Calculated properties

## gaseous Zn(CH2SiMe3)Cl, name: chloro(trimethylsilylmethyl)zinc
ωB97M-V without VV10//ωB97X-D3(BJ) results
permanent dipole moment: 2.80 D

## Pt5ZnP (space group P4/mmm), r2SCAN structure
LAK + Boltzmann transport with a constant mean free path results
remark: the same calculation in r2SCAN missed its lab check
apparent charge-carrier density from the modulus of the mean Hall constant at 295 K: 1.50 ×10²² cm⁻³
Hall-effect mobility at 295 K per nm of carrier mean free path: 2.80 cm²/Vs

## an isolated pair of neutral Be and Ti atoms, lowest electronic state found, relative to the separate atoms
scalar-relativistic Hartree-Fock results
remark: not checked against measurements
E_int at R = 0.7 Å: 93.63 eV
E_int at R = 0.8 Å: 57.65 eV
E_int at R = 0.9 Å: 35.83 eV
E_int at R = 1 Å: 23.06 eV
E_int at R = 1.1 Å: 15.75 eV
E_int at R = 1.2 Å: 11.56 eV

## bare Cu(111) versus 4H-SiC(0001), with one H on each top Si atom, initial uptake of HfCl4 with no inhibitor, precursor partial pressure 10 Pa
transition-state theory on r2SCAN+rVV10 (no better than guessing on published processes) results
remark: this method missed its lab check on sticking probabilities; first steps on ideal surfaces, not a film's selectivity; the limits are for a further step that takes 1 s or no time; this approach missed its lab check on selectivity
lower limit of log10 of the uptake rate on Cu(111) over that on H-terminated SiC (150 °C): 17.6
lower limit of log10 of the uptake rate on Cu(111) over that on H-terminated SiC (250 °C): 12.0
lower limit of log10 of the uptake rate on Cu(111) over that on H-terminated SiC (350 °C): 8.2
upper limit of log10 of the uptake rate on Cu(111) over that on H-terminated SiC (150 °C): 35.2
upper limit of log10 of the uptake rate on Cu(111) over that on H-terminated SiC (250 °C): 29.3
upper limit of log10 of the uptake rate on Cu(111) over that on H-terminated SiC (350 °C): 25.3

## the gas-phase ion-pair formation e⁻ + ZnMe(NHMe) → Zn(NHMe)⁺ + CH3⁻ + e⁻
CCSD(T)//ωB97X-D3(BJ) results
remark: not checked against measurements; a ground state's spin is unsure; spin-contaminated
thermodynamic threshold energy at 0 K: 11.02 eV

## hydrogen-passivated silicon (001) surface with 2×1 periodicity, reaction H* + H* → H2(g) (recombinative desorption) at neighbouring atoms of two dimers in one row (Si-H and Si-H), surface cell area 2.36 nm²
HSE06-D3(BJ)//r2SCAN+rVV10 results
remark: r2SCAN+rVV10 missed its lab check on barriers
forward reaction barrier, Ea,fwd: 2.31 eV
activation energy of the reverse reaction starting from the adsorbed products: 0.06 eV
overall activation energy, largest rise from any state to a later one, with desorption included: 2.33 eV

## gaseous TeH(NEtMe), name: (ethylmethylamido)hydridotellurium
ωB97X-D3(BJ) results
centre-to-ligand Te–H distance: 1.671 angstrom
r(Te-N): 2.009 angstrom
H–Te–N angle: 97 °

## V_O in a-In-Ga-Zn-O (In:Ga:Zn = 1:3:2), structure 8, 168 atoms per cell
DD-PBE0 results
remark: a learned potential made the glass; not checked against measurements
long-range migration barrier from the lowest-energy site, charge state +2: 1.67 eV

## amorphous mixed oxide of indium, gallium and zinc in the atomic proportions 1:4:1, O atom (neighbours Ga at 1.86 Å (which has 3 O), Ga at 1.87 Å (4 O), In at 2.33 Å (5 O), In at 2.47 Å (6 O); 2.11 Å from the defect) at an O vacancy holding one H (charge +1; as H on metal; the missing O was bonded to 1 In and 2 Ga; nearest metals Ga at 1.7 Å, Ga at 1.9 Å, In at 2.2 Å, Ga at 3.4 Å and In at 3.4 Å)
LAK on r2SCAN geometries results
remark: such values missed their lab check; a learned potential made the glass
¹⁷O C_Q: -3.54 MHz
quadrupolar asymmetry parameter ηQ: 0.36

## amorphous-phase InGaZnO4, Zn atom (bonded to 5 O; to 4 O without the defect; 3.83 Å from the defect) at an O vacancy holding two H (charge 0; as two H on metals; the missing O was bonded to 3 In and 1 Zn; nearest metals In at 2.1 Å, In at 2.3 Å, Zn at 2.3 Å, In at 2.4 Å and Zn at 2.9 Å)
r2SCAN results
remark: not checked against measurements; a learned potential made the glass; includes a lasting rearrangement of the glass; with the core hole its sign may differ
Zn 1s BE shift (initial state only) vs. mean Zn BE of the defect-free film: 0.01 eV
Zn 1s binding energy shift without final-state effects, relative to the same atom in the absence of the defect: -0.44 eV

## gas-phase dissociative ionization e⁻ + RhCp(PH3) → Rh(PH3)⁺ + Cp + 2 e⁻
r2SCAN-D4//ωB97X-D3(BJ) results
remark: not checked against measurements; a ground state's spin is unsure
thermodynamic threshold energy at 0 K: 9.92 eV

## the gas-phase reaction Ta(N(CH3)2)5 → TaH(N(CH3)2)4 + CH3NCH2
transition-state theory on PBE0-D3(BJ) with Lindemann falloff results
remark: the same calculation in ωB97M-V missed its lab check on main-group rates; the saddle lies below the separated products
log10 k(T, p) in s⁻¹ for T = 300 °C, p = 100 Pa, bath gas N2: -1.5

## Nb(110) with 0.8 F/nm² on the terrace, etch step *NbOF2 + *F → NbOF3(g) (the Nb is an adatom, and takes F from the terrace), surface unit cell of 1.23 nm²
RPBE//r2SCAN+rVV10 results
remark: not checked against measurements; the saddle may be that of another motion
Ea,rev (from the adsorbed products): -0.10 eV

## amorphous TiO2 with 4.1 OH per nm², reaction Ru(tmm)(CO)3 → Ru(tmm)(CO)2* + CO (Ru(tmm)(CO)3 = tricarbonyl(trimethylenemethane)ruthenium) at a full inhibitor layer of bis(dimethylamino)dimethylsilane (bound by SiMe2(NMe2)2 + H* → SiC4H12N* + C2H7N; 2.0 per nm²), 1.46 nm² cell
rev-vdW-DF2//r2SCAN+rVV10 results
remark: not checked against measurements; one patch of a glass that a learned potential made
TS energy relative to separated reactants: 1.50 eV
surface reaction barrier starting from the adsorbed state: 2.00 eV
transition-state energy difference between the inhibited and uninhibited surfaces (inhibited − uninhibited, each at its best site): 0.45 eV
reaction energy from the separated reactants to the adsorbed products: 1.31 eV
ΔE_rxn (separated reactants → separated products): 1.53 eV

## amorphous mixed oxide of indium, gallium and zinc in the atomic proportions 1:3:6, Ga atom (bonded to 4 O; 3.78 Å from the defect) at an O vacancy holding one H (charge -1; as H on metal; the missing O was bonded to 1 Ga and 2 Zn; nearest metals Ga at 1.5 Å, Zn at 1.7 Å, Zn at 1.8 Å, Zn at 2.7 Å and Ga at 3.3 Å)
r2SCAN results
remark: such values missed their lab check; a learned potential made the glass; metals trap two of the electrons, and in HSE06 such forms are almost never as stable as charge +1
C_Q(⁷¹Ga): -7.8 MHz
quadrupolar asymmetry parameter ηQ: 0.89

## solid Sc(hfac)3, P-3 molecular solid, 6 f.u. in each primitive cell, hypothetical packing borrowed from the analogous molybdenum compound
rev-vdW-DF2 results
remark: this method missed its lab check on differences between like compounds; this functional's sublimation energies depend on the pseudopotentials
ΔE_sub (static, no vibrations): 127.3 kJ/mol
sublimation enthalpy ΔH_sub at 298 K: 121.6 kJ/mol
negative of the intermolecular lattice energy: 131.4 kJ/mol
negative of the intramolecular strain energy in the crystal: -4.1 kJ/mol

## gas-phase reaction [CuBr]2 → 2 CuBr
PBE0-D3(BJ) results
remark: not checked against measurements
dissociation enthalpy at 298 K: 217.2 kJ/mol
ΔS of reaction at T = 298 K and p = 1 bar: 142 J/(mol K)

## amorphous oxide of Ga and Zn in the atomic ratio 2:1, O atom (neighbours Ga at 1.80 Å (which has 4 O), Zn at 1.90 Å (4 O), Ga at 1.98 Å (5 O); 2.53 Å from the defect) at an O vacancy (charge +1; the missing O was bonded to 3 Ga; nearest metals Ga at 1.5 Å, Ga at 2.0 Å, Ga at 2.9 Å, Zn at 3.4 Å and Ga at 3.5 Å)
HSE06 on r2SCAN geometries results
remark: a learned potential made the glass; this form is never the stable one in HSE06
s-channel spin population in the atom's projector augmented-wave sphere: 0.003 electrons
np↑ − np↓ within the atomic PAW sphere: 0.036 electrons

## H2 on unpassivated, bare Rh(111), associative (non-dissociative) adsorption at 1.01 nm⁻²
r2SCAN+rVV10 results
remark: partly dissociated, with a bond stretched by over 18%; at best metastable, as a reacted form is lower in r2SCAN+rVV10
slab deformation energy: 0.11 eV
adsorbate distortion energy: 0.71 eV
interaction energy between the distorted adsorbate and distorted surface: -1.46 eV
Ec^nl contribution to E_ads: -0.08 eV
ΔE_ZPE on adsorption: 0.06 eV
highest adsorbate harmonic frequency: 2140 1/cm

## gas-phase dissociation GeCl4(py) → GeCl3(py) + Cl, py: pyridine
ωB97M-V//ωB97X-D3(BJ) results
remark: not checked against measurements
BDE at 0 K: 3.32 eV

## aqueous reaction with reactants CH3C(O)OOH and GeH(SiH3)3 and products CH3COOH and Ge(OH)(SiH3)3, purely implicit solvation in pure water, undissociated molecules at 1 M
ωB97M-V/C-PCM//B3LYP-D4 results
remark: checked against only a few measurements
free energy of reaction ΔGr (T = 25 °C): -335.7 kJ/mol

## reaction 31/4 RhSi(s) + Rh(Me-amd)(CO)2(g) → 7/4 Rh5Si3(s) + 1/2 Si3N4(s) + SiO2(s) + 15/4 C(s) + 9/4 CH4(g), Me-amd: N,N'-dimethylacetamidinate
r2SCAN+rVV10//rev-vdW-DF2 results
remark: this method missed its lab check, putting depositions too far uphill
E_elec(products) − E_elec(reactants): -10.65 eV
reaction free energy at 200 °C with each gas at 1 bar: -10.82 eV
reaction free energy at 300 °C with each gas at 1 bar: -10.84 eV
reaction free energy at 400 °C with each gas at 1 bar: -10.84 eV

## amorphous oxide of Ga and Zn in the atomic ratio 1:1, Zn atom (bonded to 4 O; 3.16 Å from the defect) at interstitial H (charge -1; as a hydroxyl; nearest metals Ga at 2.4 Å, Zn at 2.4 Å, Zn at 2.7 Å, Zn at 3.1 Å and Zn at 3.2 Å)
r2SCAN results
remark: not checked against measurements; a learned potential made the glass; metals trap two of the electrons, and in HSE06 such forms are almost never as stable as charge +1; includes a lasting rearrangement of the glass; without the cell's charged background, about 0.2 eV higher per unit of positive charge; with the core hole its sign may differ
Zn 1s BE shift (initial state only) vs. mean Zn BE of the defect-free film: 0.41 eV
Zn 1s binding energy shift without final-state effects, relative to the same atom in the absence of the defect: 0.05 eV

## the second transition state in the aqueous oxidation of the Si-Si bond of SiF2-Si on an edge of a ten-atom cage cut from silicon and capped with H, as on a (100) face (a cluster model of silicon) by HO2⁻, 3 further explicit waters, etchant at 1 mol/L, multistep oxidation; at this point: Si-O forms, Si-Si breaks, O-O breaks and H transfer
B3LYP-D4/C-PCM results
Si(central)–Si(leaving) bond length: 2.514 angstrom
abs(ν_imag): 396 1/cm

## ferroelectric Pca2_1 Hf0.5Zr0.5O2(111) film sandwiched between Ru(0001) electrodes under short-circuit conditions, 6 cation planes thick, ordered alloy, hcp Ru strained to fit the film, abrupt single-domain model, polarization counted from cubic fluorite, with 1/2 O added and 1/2 H added for each outermost cation at its top interface, polarized toward the top interface
r2SCAN+rVV10 results
remark: not checked against measurements; the film became distorted at an interface
out-of-plane polarisation at the film centre normalised to the bulk value: 135 %

## cubic ZnTe (zinc telluride) (space group F-43m, no. 216), slip by 1/2[1-10] on the (111) plane, shuffle plane, 2% in-plane biaxial tension
PBEsol on r2SCAN geometries results
remark: not checked against measurements
γ_usf with in-plane atomic positions held fixed and relaxation along the plane normal: 741 mJ/m²

## Pca2₁ Hf0.5Zr0.5O2 with 6.25% Gd on cation sites, compensated by vacancies on 1.56% of O sites, Hf15Zr15Gd2O63 SQS (one configuration), (001) film strained biaxially by -2%, collective polarization reversal with role reversal of polar and spacer layers
PBEsol results
remark: the same calculation in r2SCAN+rVV10 missed its lab check; real films switch at far lower fields
forward intrinsic coercive field (maximum-slope estimate from the switching path): 10.4 MV/cm
backward-switching intrinsic Ec, from the steepest gradient of the energy–polarization path: 6.7 MV/cm

## tungsten-doped R3m InGaZnO4 with a dopant concentration of 1.4×10²¹ cm⁻³ (11.1% of the gallium sites), host crystal with unmixed Ga and Zn layers at its undoped r2SCAN lattice constants, regularly spaced neutral dopants on sites with mirror symmetry only, without spin-orbit effects
TASK on r2SCAN geometries results
remark: the same calculation in HSE06 missed its lab check; another form is close in energy, and other methods may prefer it
calculated doping-induced change in the separation of the host-like conduction and valence band edges: 0.043 eV

## Cl adlayer on δ-Ni2Si (100) with Ni termination, indexed with b < a < c, 1.05 nm² surface supercell
optB88-vdW//rev-vdW-DF2 results
remark: not checked against measurements
E_f per adsorbate at 1.0 nm⁻² (average, referenced to Cl2(g)): -2.14 eV
E_f per adsorbate at 1.9 nm⁻² (average, referenced to Cl2(g)): -2.10 eV
E_f per adsorbate at 3.8 nm⁻² (average, referenced to Cl2(g)): -2.00 eV
E_f per adsorbate at 5.7 nm⁻² (average, referenced to Cl2(g)): -1.94 eV
E_f per adsorbate at 7.6 nm⁻² (average, referenced to Cl2(g)): -1.91 eV
E_f per adsorbate at 8.6 nm⁻² (average, referenced to Cl2(g)): -1.77 eV

## O vacancy whose neighbors include 2 N in place of 2 O, near the interface of a-Al2O3 on a-InGaZnO4, within non-crystalline Al2O3, 0.4 Å from interface no. 2
HSE06 results
remark: one site in one model; one charge is only metastable; the defect moves or rebonds away from this site; includes a wider rearrangement of the stack; this method missed its lab check
defect level (+1/0) above EV of a-InGaZnO4: 2.68 eV

## bare (100) facet of NiO, ligand transfer O* + SOCl2 → O-SOCl* + Cl*, which hands Cl to a top Ni atom (originally bonded to 5 O), surface unit cell of 1.38 nm²
rev-vdW-DF2//r2SCAN+rVV10 results
remark: not checked against measurements; a surface atom is also pulled from its site
E_ads before reaction (negative = bound): -1.92 eV

## gas-phase negative ion formation via e⁻ + HfCl2Br2 → HfCl2Br + Br⁻
CCSD(T)//ωB97X-D3(BJ) results
remark: not checked against measurements
thermodynamic threshold energy at 0 K: 1.24 eV